DFT results

Formula; Symmetry; Functional; V/N [Å^3/atom]
Al3GaInSb5; Cm, monoclinic; PET-OMat-S+D3(BJ) (machine-learned potential); 30.1